Simulation summary

Formula & Case & Functional & Largest Br-Ga-O angle [degrees] \\
\hline
gaseous GaBr3(thf)⁺ & doublet, cation of: tribromo(tetrahydrofuran)gallium & ωB97X-D3(BJ) & 111 \\